Computed values

r²SCAN+rVV10 predicts that Nb_3 on β-Si3N4(10-10) (4.5 NH2 nm⁻² and 4.5 NH nm⁻²) (lowest in energy among the flat-lying isomers) (remark: the flat form isn't level) has a minimum intra-cluster Nb-Nb bond length of 2.33 Å, a shortest adsorbate–N(surface) distance of 2.21 Å, a q_B(cluster) of 0.96 e, a total Hirshfeld spin moment of the cluster of 0.9 Bohr magnetons and a cluster/support interaction energy with the isolated cluster kept at its adsorbed geometry (positive for attraction) of 3.66 eV.

PBEsol predicts that cluster of 3 Nb atoms on Ti(0001) (lowest in energy among the flat-lying isomers) (remark: the program warned about an electronic state; the slab's magnetism may be an artefact) has a minimum intra-cluster Nb-Nb bond length of 2.66 Å, a shortest adsorbate–Ti(surface) distance of 2.57 Å, a total Hirshfeld spin moment of the cluster of 0.0 Bohr magnetons and a cluster/support interaction energy with the isolated cluster kept at its adsorbed geometry (positive for attraction) of 12.44 eV.